r2SCAN meta-GGA predicts that YScPd intermetallic (space group P$\bar{6}$2m) has a Pd Bader charge of -2.82 e.
r2SCAN meta-GGA predicts that SrCaPd (space group F-43m) has a Pd Bader charge of -2.40 e.
r2SCAN meta-GGA gives CaPdZn intermetallic (space group Pnma) a Pd Bader charge of -1.24 e.